## Nb4MoN5 (space group R-3m), at 10 GPa
DFT (PBEsol) results
atomic volume: 10 Å³ per atom

## Ge2Si3 (space group R3m), +1.2% biaxial strain in the (0001) plane
GFN1-xTB (tight binding) results
strain energy per atom: 3.362 meV/atom
average in-plane stress (tensile positive): 1.896 GPa

## Bi2SbSe3 (space group P-3m1)
DFT (PBE) results
remark: doubtful
D(E_F): 0.483 states/eV per atom

## Cu2InAlO4 (space group P-3m1)
DFT (r2SCAN) results
atomic volume: 12 Å³ per atom